Q: What does HSE06 give for Pd2Ni2GeSi (P4mm)?
A: The average volume per atom is 12.9 Å³ per atom.

Task: estimate the HSEsol+SOC result for tetragonal Ru3RhSn8 (#89) (+1% biaxial strain in the (100) plane).
Answer: average volume per atom 19.1 Å³ per atom

Task: estimate the PBEsol result for orthorhombic NbNi5 (#65).
Answer: average volume per atom 11.4 Å³ per atom

Q: What does PBEsol give for tetragonal AgCuZnSiSe4 (#82) (-0.5% biaxial strain in the (100) plane)?
A: The average volume per atom is 22.0 Å³ per atom.